Calculated properties

angelellite (Fe4O3(AsO4)2) (P-1) by r2SCAN+U -> formation energy from the elements -1.59 eV atom⁻¹
ZrAsS (P4/nmm) by HSE06+D3 -> formation energy from the elements -1.39 eV atom⁻¹
iron(II) oxide (FeO) (C2/c) by r2SCAN+U+rVV10 -> formation energy from the elements -1.45 eV atom⁻¹ [expt.: FeO (Fm-3m): formation enthalpy -271.9 kJ/mol, or -1.409 eV/atom (298 K)]
Pt₃Co₈ (I4/mmm) by DFT-r2SCAN -> formation energy from the elements -0.04 eV atom⁻¹
Ba2Mg(BO3)2 (R-3m) by DFT-r2SCAN -> formation energy from the elements -3.02 eV atom⁻¹
Nb₂TiZnO₈ (P2) by r2SCAN+rVV10 -> formation energy from the elements -2.85 eV atom⁻¹
MoYO₃ (Pnma) by r2SCAN+U+rVV10 -> formation energy from the elements -2.98 eV atom⁻¹
RbMgI3 (P63/mmc) by r2SCAN+rVV10 -> formation energy from the elements -1.41 eV atom⁻¹